Calculated properties

Cd₃Se₂S (Cc), point defect F_S, in the growth limit that most favours this defect by r2SCAN+rVV10 with HSE06 band edges → formation energy (E_F = E_g/2) 0.60 eV
monoclinic ZrO₂ (P2₁/c), (Hf_Zr–La_Zr) defect complex by PBE0 (remark: the host may rearrange around Hf_Zr–La_Zr(+1)) → double donor level (+2/+1) above E_v 0.66 eV, donor level (+1/0) above E_v 0.72 eV
(110) MnCuSb surface (F4̄3m), terminated by a half layer of MnCuSb over MnCuSb by DFT-r2SCAN → surface energy 0.96 J/m^2
Na2SrMg(PO4)2 (C2/c), (102) surface, ending in Na (out of Na2SrMgO2) over O, O, O, P, NaSrMgO2 (out of Na2SrMgO2) and P, from the bulk band edges by DFT-HSE06 → ionization energy 5.69 eV
Y₄Al₂O₉ (P2₁/c), point defect N_O, 4e (0.11, 0.74, 0.54) by DFT-HSE06 (remark: further charges may be stable) → triple donor level (+3/+2) above E_v 1.01 eV, triple donor level (+3/+2) below E_c 5.12 eV, double donor level (+2/+1) above E_v 1.96 eV, double donor level (+2/+1) below E_c 4.17 eV, donor level (+1/0) above E_v 2.27 eV, donor ionization energy (+1/0) 3.86 eV
rutile SnO2 (P42/mnm), Sb on Sn's site next to Ta on Sn's site by DFT-r2SCAN → lowest energy found relative to the nearest-neighbour configuration for defects 4.76 Å apart in charge state +2 -0.08 eV
K2SnBi (Pbcm), (100) surface, ending in Sn over K by r2SCAN+rVV10 → half the trace of the surface stress tensor (tensile positive) 0.1 N/m
ThCr2Si2-type SmIr₂Si₂, dilute point defect B_Si by DFT-r2SCAN (remark: with a chemical potential of -1.43 eV for the replaced atom) → solution energy relative to the elemental solute -0.12 eV
KZnBe3F9 (P-6c2), (11-20) surface, ending in half a plane of Be2F4 over F by DFT-r2SCAN → perpendicular relaxation of the outermost fluorine atoms away from the slab's central plane -0.04 angstrom, perpendicular relaxation of the outermost beryllium atoms away from the slab's central plane -0.73 angstrom
MgPSeS₂ (C2/m), point defect Cl_S, in the growth limit that most favours this defect by r2SCAN+rVV10 with HSE06 band edges → defect formation energy of the +1 charge state for E_F at the valence band edge 0.07 eV, defect formation energy of the 0 charge state for E_F at the valence band edge 1.52 eV, defect formation energy of the -1 charge state for E_F at the valence band edge 3.34 eV
(110) alpha-CaAlF₅ surface, terminated by F over F and F, from the bulk band edges by DFT-HSE06 → ionization energy 13.94 eV
PbTiO₃ (C2/c), point defect Tiᵢ by DFT-HSE06 (remark: further charges may be stable) → transition level (+4/+3) above E_v 2.30 eV, transition level (+4/+3) below E_c 1.56 eV, triple donor level (+3/+2) above E_v 3.06 eV, triple donor level (+3/+2) below E_c 0.79 eV, double donor level (+2/+1) above E_v 3.44 eV, double donor level (+2/+1) below E_c 0.41 eV